We ran r²SCAN on PbLa2Mo4O16 (C2) (window: 120 400) and found that its phonon frequency ω of the strongest Raman-active mode with 120 < ω < 400 cm⁻¹ is 318 cm-1, its Raman efficiency of the most intense line between 120 and 400 cm⁻¹ is 200.0 10⁻⁹ per cm and steradian, its total Raman efficiency S$_{tot}$ in the 120–400 cm⁻¹ window without LO lines is 827.0 10⁻⁹ per cm and steradian, its Raman area ratio A$_{peak}$/A$_{total}$ (strongest peak within 120–400 cm⁻¹ over full spectrum) is 11 % and its maximum zone-center phonon frequency without the nonanalytic correction is 917 cm-1.
We ran r²SCAN on Tl$_{2}$TiO$_{3}$ (Pnma, no. 62) (window: 120 400) and found that its phonon frequency ω of the strongest Raman-active mode with 120 < ω < 400 cm⁻¹ is 255 cm-1, its Raman efficiency of the most intense line between 120 and 400 cm⁻¹ is 359.7 10⁻⁹ per cm and steradian, its total Raman efficiency S$_{tot}$ in the 120–400 cm⁻¹ window without LO lines is 1055.6 10⁻⁹ per cm and steradian, its Raman area ratio A$_{peak}$/A$_{total}$ (strongest peak within 120–400 cm⁻¹ over full spectrum) is 11 % and its maximum zone-center phonon frequency without the nonanalytic correction is 851 cm-1.
When alpha-RbN$_{3}$ is calculated with r2SCAN+rVV10 (remark: with a line 96% as strong at 144 cm⁻¹), the phonon frequency ω of the strongest Raman-active mode with 120 < ω < 400 cm⁻¹ is 172 cm-1.
We ran r2SCAN+rVV10 on NaIO$_{2}$F$_{2}$ (P2/c, no. 13) (remark: with a line 80% as strong at 298 cm⁻¹) and found that its phonon frequency ω of the strongest Raman-active mode with 120 < ω < 400 cm⁻¹ is 150 cm-1.